PBEsol run on Mo₄S₃O₅, two-dimensional structure finished: mean nearest-neighbour (NN) spacing = 2.103 Å, height difference Δz between the highest and lowest atoms = 3.362 Å, unit-cell parameter a = 5.834 Å, lattice constant b = 10.04 Å, average distance from the Mo site to the atoms in its nearest-neighbour shell = 2.036 Å
r2SCAN run on ThC₁₂ (Fm-3m, No. 225) finished: enthalpy of formation = 1.90 eV/atom
LDA run on BaSrTiZrO₆ (Pmmm, No. 47) (remark: doubtful: it includes the strain energy of another functional's geometry) finished: enthalpy of formation = -3.60 eV/atom
PBE run on GeLaYO₄ (I4mm, No. 107) finished: enthalpy of formation = -2.62 eV/atom
PBEsol run on ScAlAs₂ (P4/mmm, No. 123) finished: enthalpy of formation = -0.74 eV/atom
PBE0@PBE run on SnGe₃O₈ (Cmmm, No. 65), -1.5% [001] uniaxial strain finished: calculated direct band gap = 3.468 eV
PET-OMat-S (machine-learned potential) run on CdZnS2 (P3m1), -3.6% uniaxial strain along [1-100] finished: average volume per atom = 22.8 Å³ per atom
PBE run on CdZrN₂ (R-3m, No. 166) (remark: doubtful) finished: electron effective mass = 0.23 m_0
HSE06 run on TiC₃O₈ (Cmmm, No. 65) finished: calculated Eg = 2.00 eV
SCAN run on SiGe (P3m1, No. 156) finished: calculated direct band gap = 0.671 eV
PBEsol run on ScAlO3 (R3c) finished: calculated Eg = 4.70 eV
PET-MAD-S 1.6 (machine-learned potential) run on SnCdSSe, two-dimensional structure (remark: doubtful: it relaxed to a cell whose proportions differ from the given one's by over 8%) finished: lowest zone-center optical phonon frequency (negative if imaginary) = 65.46 cm^-1
r2SCAN run on GeSi₃O₈ (P-4, No. 81), +1% equibiaxial strain in (001) finished: unit-cell parameter a = 4.990 Å, unit-cell edge length c = 7.388 Å, crystal density = 2.572 g cm⁻³, mean nearest-neighbour (NN) spacing = 1.627 Å, minimum distance from O to its nearest neighbors = 1.618 Å, longest O–neighbour distance in the first coordination sphere = 1.731 Å
SCAN run on In₂GaSb₃ (Imm2, No. 44), -4.5% [010] uniaxial strain finished: calculated Eg = 0.00 eV
HSE06@PBE run on BaSrHf₂O₆ (P4/mmm, No. 123), +6.75% shear, axes [001] and [110] finished: calculated Eg = 5.07 eV
SevenNet-0 (machine-learned potential) run on SrCaZr2O6 (I-42m) finished: average volume per atom = 14.0 Å³ per atom
PBE run on CsGeBr₃ (Pm-3m, No. 221), fixed CsSnBr₃ cell finished: mean nearest-neighbour (NN) spacing = 3.200 Å, mean Ge-site bond distance (CN = 6) = 2.955 Å
PBEsol run on Co8GeSi7 (Pm) (remark: doubtful: it includes the strain energy of another functional's geometry) finished: enthalpy of formation = -0.57 eV/atom
PBEsol run on HfTi5C3N3 (Cm), +3.6% biaxial strain in the (100) plane, other dimensions held finished: N(E) within ~0.4 eV of EF = 0.327 states/eV per atom, E_strain = 50.62 meV/atom, average in-plane stress (tensile positive) = 20.46 GPa
PBEsol run on CdZrTa₂O₈ (Cm, No. 8) finished: electron effective mass = 1.06 m_0
PBEsol run on Hf₂ZrSi₃O₁₂ (P1, No. 1) (remark: doubtful) finished: hole effective mass (harmonic mean over directions) = 2.304 m_0
PBEsol run on CaCoCl₅ (C2/c, No. 15) finished: maximum local spin moment = 0.618 μB
r2SCAN+D3(BJ) run on cubic CsCdCl₃ (Pm-3m, No. 221), -3% equibiaxial strain in (001) finished: E_strain = 14.91 meV/atom, average in-plane stress (tensile positive) = -2.773 GPa
PET-MAD-S 1.6 (machine-learned potential) run on HfZr₅N₆ (Cm, No. 8), -2.4% equibiaxial strain in (001) finished: E_strain = 23.78 meV/atom, average in-plane stress (tensile positive) = -13.79 GPa
PBEsol run on Sr₃CuFe₂O₆ (P4/mmm, No. 123) finished: magnetic moment = 0.50 μ_B/atom
SevenNet-l3i5 (machine-learned potential) run on Ga₃P₂N (Cc, No. 9), -2.4% [010] uniaxial strain finished: E_strain = 3.384 meV/atom, uniaxial stress (tension positive) = -2.602 GPa
PET-OMAD-S+D3(BJ) (machine-learned potential) run on Mg₄H₂O₅ (P-3m1, No. 164), +1% [1-100] uniaxial strain finished: E_strain = 0.672 meV/atom, uniaxial stress (tension positive) = 2.552 GPa
HSE06@PBE run on orthorhombic ZnSiN₂ finished: calculated direct band gap = 4.987 eV
optB88-vdW run on CuZnO₂ (P-4m2, No. 115) (remark: doubtful; without LO-TO splitting) finished: highest Γ-point phonon frequency = 514 cm^-1
PBE run on DyCr6Ge6 (P6/mmm) finished: average volume per atom = 14.4 Å³ per atom
r2SCAN run on LuGa2AlS6 (R3) finished: hole effective mass (harmonic mean over directions) = 1.117 m_0
PBEsol run on Ba₄ScSbTa₂O₁₂ (P4/mmm, No. 123), -2% [110] uniaxial strain finished: unit-cell parameter a = 5.792 Å, unit-cell edge length c = 8.415 Å, crystal density = 7.473 g cm⁻³, mean nearest-neighbour (NN) spacing = 2.167 Å, minimum distance from Sc to its nearest neighbors = 1.970 Å, longest Sc–neighbour distance in the first coordination sphere = 2.241 Å